Compound  Space group  Case  Theory  Result
SnCd4SeTe4  I4/mmm  -  hybrid DFT (HSE06)  computed energy gap 0.00 eV
La$_{3}$Al$_{2}$In$_{4}$  No. 12  -  DFT (r2SCAN)  minimum optical phonon frequency ω$_{min}$ at the Γ point (imaginary modes negative) 27.52 cm^-1
ordered Mg$_{0.25}$Hg$_{0.75}$S$_{0.5}$Se$_{0.5}$  No. 160  +2% biaxial strain in the (0001) plane, other dimensions held  DFT (PBEsol)  strain energy per atom 7.790 meV/atom; mean in-plane normal stress in the tension-positive convention 2.307 GPa
ordered In$_{0.25}$Ga$_{0.75}$Se  No. 160  -  rev-vdW-DF2  CBM effective mass 0.07 m0
AgGaSe$_{2}$  No. 166  -  DFT (LDA)  DOS within ~0.2 eV of E$_{F}$ 0.074 states/eV per atom; single-crystal elastic constant C11 81.89 GPa; single-crystal elastic constant C12 33.56 GPa; single-crystal elastic constant C13 38.08 GPa; single-crystal elastic constant C33 236.3 GPa; single-crystal elastic constant C44 0.45 GPa
MoWGe4  F222  -  SevenNet-l3i5 (machine-learned potential)  mean atomic volume 15.6 Å3/atom
CoPt$_{3}$  No. 221  -0.5% uniaxial strain along [001]  DFT (PBEsol)  density ρ 19.09 g/cm3; average nearest-neighbour interatomic distance 2.703 Å; shortest Co nearest-neighbour distance 2.703 Å; maximum first-shell bond length around cobalt 2.712 Å; strain averaged over the two transverse directions 0.186 %
MgCo$_{2}$  No. 227  -  PBEsol+DMFT  highest long-lived on-site d-electron moment in the paramagnetic (PM) phase 0.666 Bohr magnetons; maximum instantaneous local moment of a d shell 1.512 Bohr magnetons; quasiparticle mass enhancement 2.312